Computed values

1. MnCdTe₂ [P3̄m1], (112̄0) face, 6.1 Å slab: MACE-MPA-0 (machine-learned potential) surface formation energy 0.25 J m-2
2. CSi3 [P3m1], As substituting for Si (next to 1 C), 1 in 27: PBEsol substitution energy 0.83 eV
3. Pb4SnSe5 [I4/mmm]: PBEsol unit cell dimension a 4.292 Å, lattice constant c 30.36 Å, density ρ 7.973 g/cm3, mean distance to the closest neighbouring atom 3.014 Å, min. internuclear distance 2.972 Å
4. calcium orthoplumbate [Pbam], (010) face, 9.7 Å slab: PBEsol IP 5.25 eV
5. rock-salt HfN [Fm-3m], (110) surface, 9.5 Å film: WC WF 2.92 eV [expt.: HfN (Fm-3m): work function 3.7 eV]
6. Hf₂MgO₅ [Cmcm], (010) face, 10.3 Å slab: HSEsol EA 3.30 eV
7. ordered Sn₀.₅Ge₀.₅O₂ [Pmn2₁], (100) face, 9.3 Å slab: PBEsol+D3(BJ) (remark: doubtful: it includes the strain energy of another functional's geometry) surface formation energy 2.03 J m-2
8. LaCuNCl [R3m], (11-20) surface, 8.0 Å film: PBEsol (remark: doubtful: it includes the strain energy of another functional's geometry) surface formation energy 0.58 J m-2